DFT results

* TiNi2Si3 (I4/mmm): r2SCAN Vzz(Ti) 0.67 ×10²¹ V/m², Ti-site field-gradient asymmetry parameter 0.00, magnitude of the Ti quadrupole coupling constant 4.01 MHz, maximum titanium nuclear quadrupole resonance (NQR) frequency 0.859 MHz
* tetragonal Au2 Sn1 Sr5 (#140): r2SCAN N(EF) including spin-orbit coupling 0.68 per eV per atom
* ScCr2Pd9 (P4/mmm): r2SCAN formation energy from the elements -0.39 eV/atom
* YCu (Cmcm): r2SCAN bare conduction-electron plasma energy Ep 3.75 eV, smallest principal Drude plasma energy ħω_p 3.36 eV, lowest plasmon energy 12.44 eV, localised surface plasmon Q factor (−ε1/ε2) for 633 nm light 0.79, opaque-surface solar absorptance α_sol 38 %, luminous transmittance of a 10 nm thick film 41 %
* Ca2AuIn3 (Pmm2): r2SCAN density of states at the Fermi energy 0.31 per eV per atom
* orthorhombic Ca2 Ir1 Ni1 Sb2 (#72), Mössbauer hyperfine parameters of 193Ir: r2SCAN Ir Mössbauer isomer shift with respect to iridium metal -1.09 mm/s
* monoclinic Ge1 Ru1 Si1 Y2 (#12): r2SCAN intraband plasma frequency 1.95 eV, √⟨v_F²⟩ 2.45 ×10⁵ m/s, ρλ 35.5 ×10⁻¹⁶ Ω m², minimum plasma frequency 1.53 eV, max. plasma freq. 2.25 eV, ρ0λ along the best axis 26.1 ×10⁻¹⁶ Ω m²
* tetragonal Cu5 Ni1 Zn4 (#123): r2SCAN Re(ε) at 633 nm -19, absorptive part ε2 of the complex permittivity for 633 nm light 9.3
* hexagonal C2 Ge1 Nb4 Zn1 (#187): r2SCAN intraband plasma frequency 2.79 eV, √⟨v_F²⟩ 3.00 ×10⁵ m/s, ρλ 21.6 ×10⁻¹⁶ Ω m², minimum plasma frequency 2.30 eV, max. plasma freq. 3.01 eV, ρ0λ along the best axis 19.6 ×10⁻¹⁶ Ω m²
* K2BaP2O7 (R32): r2SCAN energy separation between the two highest valence bands 0.01 eV
* orthorhombic Ag1 Bi2 S5 Y1 (#36): r2SCAN+rVV10 electron band mass 0.33 m0
* Remeika phase Sm3Rh4Sn13: r2SCAN imaginary part of the interband dielectric function at 0.5 eV 102, imaginary part of the interband dielectric function at 0.75 eV 53, imaginary part of the interband dielectric function at 1 eV 40, imaginary part of the interband dielectric function at 1.25 eV 37, imaginary part of the interband dielectric function at 1.5 eV 35, imaginary part of the interband dielectric function at 2 eV 28